At the WC level, gadolinium oxyselenide (Gd<sub>2</sub>O<sub>2</sub>Se) (space group I4/mmm) (lattice parameters set to Gd<sub>2</sub>O<sub>2</sub>Te values) shows a maximum local spin moment of 6.884 μ_B. According to PBE, As1 Eu1 Ga1 Ru2 (space group I4mm) (under biaxial strain of +1.5% in the (001) plane) has a maximum local spin moment of 6.482 μ_B, a ΔE vs. the undeformed cell of 3.733 meV/atom and an average in-plane stress (tensile positive) of 2.419 GPa.